When a Ga atom (bonded to 4 O; 3.69 Å from the defect) at interstitial H (charge +1; as a hydroxyl; nearest metals Ga at 2.5 Å, Ga at 2.5 Å, Ga at 2.8 Å, Ga at 2.9 Å and Ga at 3.2 Å) in amorphous Ga2O3 is calculated with r2SCAN meta-GGA (remark: not checked against measurements; a learned potential made the glass; includes a lasting rearrangement of the glass; without the cell's charged background, about 0.2 eV higher per unit of positive charge; with the core hole its sign may differ), the initial-state Ga 1s binding-energy shift (relative to its element's mean in the defect-free film) is 0.27 eV and the initial-state Ga 1s binding-energy shift (relative to the same atom without the defect) is 0.02 eV.

When a Ga atom (bonded to 4 O; 2.70 Å from the defect) at an O vacancy (charge 0; the missing O was bonded to 1 In and 2 Ga; nearest metals Ga at 1.4 Å, In at 2.0 Å, Ga at 2.7 Å, Ga at 2.9 Å and Ga at 3.3 Å) in amorphous InGaO_x (In/Ga = 1/5) is calculated with r2SCAN meta-GGA (remark: not checked against measurements; a learned potential made the glass; with the core hole its sign may differ), the initial-state Ga 1s binding-energy shift (relative to its element's mean in the defect-free film) is 0.26 eV and the initial-state Ga 1s binding-energy shift (relative to the same atom without the defect) is 0.37 eV.

When a Ga atom (bonded to 4 O; 3.37 Å from the defect) at interstitial H (charge -1; as H on metal; nearest metals Zn at 1.7 Å, Zn at 1.7 Å, Zn at 3.2 Å, Ga at 3.3 Å and Ga at 3.3 Å) in amorphous GaZnO_x (Ga/Zn = 1/1) is calculated with r2SCAN meta-GGA (remark: not checked against measurements; a learned potential made the glass; usually not the lowest form at this charge; without the cell's charged background, about 0.2 eV higher per unit of positive charge; with the core hole its sign may differ), the initial-state Ga 1s binding-energy shift (relative to its element's mean in the defect-free film) is -0.17 eV and the initial-state Ga 1s binding-energy shift (relative to the same atom without the defect) is -0.17 eV.

We ran r2SCAN meta-GGA on a Ga atom (bonded to 4 O; 3.87 Å from the defect) at an O vacancy (charge 0; the missing O was bonded to 3 In and 1 Ga; nearest metals Ga at 1.8 Å, In at 2.0 Å, In at 2.0 Å, In at 2.8 Å and In at 3.6 Å) in amorphous InGaO_x (In/Ga = 1/2) (remark: not checked against measurements; a learned potential made the glass; with the core hole its sign may differ) and found that its initial-state Ga 1s binding-energy shift (relative to its element's mean in the defect-free film) is -0.06 eV and its initial-state Ga 1s binding-energy shift (relative to the same atom without the defect) is 0.03 eV.